DFT results

In6MoO12 in #148 / r2SCAN / percent change of axes for 1 percent of volume (a): 0.36 / percent change of axes for 1 percent of volume (c): 0.28
trichromium dicarbide in #63 / r2SCAN / percent change of axes for 1 percent of volume (a): 0.29 / percent change of axes for 1 percent of volume (b): 0.30 / percent change of axes for 1 percent of volume (c): 0.41
Sc5Sb4Te in #87 / r²SCAN+rVV10 / percent change of axes for 1 percent of volume (a): 0.33 / percent change of axes for 1 percent of volume (c): 0.33
Zn3TeS2 in #9 / r2SCAN / percent change of axes for 1 percent of volume (a): 0.33 / percent change of axes for 1 percent of volume (b): 0.33 / percent change of axes for 1 percent of volume (c): 0.33
Ni3Sn4 in #166 / r2SCAN / percent change of axes for 1 percent of volume (a): 0.32 / percent change of axes for 1 percent of volume (c): 0.35
Zr5Sn4 in #193 / r2SCAN / percent change of axes for 1 percent of volume (a): 0.32 / percent change of axes for 1 percent of volume (c): 0.35
BaSrTa2O7 in Immm / r2SCAN / percent change of axes for 1 percent of volume (a): 0.17 / percent change of axes for 1 percent of volume (b): 0.20 / percent change of axes for 1 percent of volume (c): 0.62
Ag2CdSnTe4 in #121 / r²SCAN+rVV10 / percent change of axes for 1 percent of volume (a): 0.33 / percent change of axes for 1 percent of volume (c): 0.33
B19 TiAu / r2SCAN / percent change of axes for 1 percent of volume (a): 0.30 / percent change of axes for 1 percent of volume (b): 0.47 / percent change of axes for 1 percent of volume (c): 0.24
Ba2CuF6 in #64 / r2SCAN / percent change of axes for 1 percent of volume (a): 0.31 / percent change of axes for 1 percent of volume (b): 0.27 / percent change of axes for 1 percent of volume (c): 0.42
hexagonal BaVSe3 in #194 / r2SCAN / percent change of axes for 1 percent of volume (a): 0.37 / percent change of axes for 1 percent of volume (c): 0.25
MnCoAl2 in #123 / r2SCAN / percent change of axes for 1 percent of volume (a): 0.27 / percent change of axes for 1 percent of volume (c): 0.45
SrGeOSe2 in P212121 / r2SCAN / percent change of axes for 1 percent of volume (a): 0.47 / percent change of axes for 1 percent of volume (b): 0.19 / percent change of axes for 1 percent of volume (c): 0.34
Mn3Fe2Ge3 in #193 / r2SCAN / percent change of axes for 1 percent of volume (a): 0.33 / percent change of axes for 1 percent of volume (c): 0.34
Ca2PO3N in #62 / r2SCAN / percent change of axes for 1 percent of volume (a): 0.29 / percent change of axes for 1 percent of volume (b): 0.42 / percent change of axes for 1 percent of volume (c): 0.29
Hf3Nb2Ga3 in P63/mcm / r2SCAN / percent change of axes for 1 percent of volume (a): 0.32 / percent change of axes for 1 percent of volume (c): 0.36
LaNi4Si in #65 / r2SCAN / percent change of axes for 1 percent of volume (a): 0.41 / percent change of axes for 1 percent of volume (b): 0.38 / percent change of axes for 1 percent of volume (c): 0.21
GdRe4Si2 in #58 / r2SCAN / percent change of axes for 1 percent of volume (a): 0.33 / percent change of axes for 1 percent of volume (b): 0.36 / percent change of axes for 1 percent of volume (c): 0.31
cotunnite-type calcium difluoride / r2SCAN / percent change of axes for 1 percent of volume (a): 0.31 / percent change of axes for 1 percent of volume (b): 0.42 / percent change of axes for 1 percent of volume (c): 0.27
Sr2P2O7 in Pnma / r2SCAN / percent change of axes for 1 percent of volume (a): 0.28 / percent change of axes for 1 percent of volume (b): 0.38 / percent change of axes for 1 percent of volume (c): 0.34
Ca2MgP2 in #36 / r2SCAN / percent change of axes for 1 percent of volume (a): 0.22 / percent change of axes for 1 percent of volume (b): 0.29 / percent change of axes for 1 percent of volume (c): 0.50
Ag2HgSnS4 in #121 / r²SCAN+rVV10 / percent change of axes for 1 percent of volume (a): 0.36 / percent change of axes for 1 percent of volume (c): 0.28
Bi2ZrO5 in #62 / r2SCAN / percent change of axes for 1 percent of volume (a): 0.25 / percent change of axes for 1 percent of volume (b): 0.21 / percent change of axes for 1 percent of volume (c): 0.54
SrSnO3 in Imma / r2SCAN / percent change of axes for 1 percent of volume (a): 0.36 / percent change of axes for 1 percent of volume (b): 0.37 / percent change of axes for 1 percent of volume (c): 0.27
Mo3S4 in #2 / r2SCAN / percent change of axes for 1 percent of volume (a): 0.32 / percent change of axes for 1 percent of volume (b): 0.41 / percent change of axes for 1 percent of volume (c): 0.32
YCu2ScO4 in #164 / r2SCAN / percent change of axes for 1 percent of volume (a): 0.43 / percent change of axes for 1 percent of volume (c): 0.13
InAsS3 in #36 / r²SCAN+rVV10 / percent change of axes for 1 percent of volume (a): 0.09 / percent change of axes for 1 percent of volume (b): 0.70 / percent change of axes for 1 percent of volume (c): 0.21
Sr4V2O9 in #165 / r2SCAN / percent change of axes for 1 percent of volume (a): 0.24 / percent change of axes for 1 percent of volume (c): 0.53
YbMoO4Cl in P-1 / r2SCAN / percent change of axes for 1 percent of volume (a): 0.46 / percent change of axes for 1 percent of volume (b): 0.00 / percent change of axes for 1 percent of volume (c): 0.47
tin niobate in #15 / r2SCAN / percent change of axes for 1 percent of volume (a): 0.37 / percent change of axes for 1 percent of volume (b): 0.21 / percent change of axes for 1 percent of volume (c): 0.43
Ba(SCN)Cl·H2O in Pnma / r²SCAN+rVV10 / percent change of axes for 1 percent of volume (a): 0.18 / percent change of axes for 1 percent of volume (b): 0.24 / percent change of axes for 1 percent of volume (c): 0.58
Nb4AlC3 MAX phase / r2SCAN / percent change of axes for 1 percent of volume (a): 0.30 / percent change of axes for 1 percent of volume (c): 0.40